First-principles data

At the HSE level, the (10-14) surface of Ca4MgTe5 in R-3m (ending in Te (out of CaTe) over Ca (out of CaTe), Te (out of CaTe), Ca (out of CaTe) and MgTe, from the bulk band edges) shows a conduction band minimum below the vacuum level of 3.46 eV.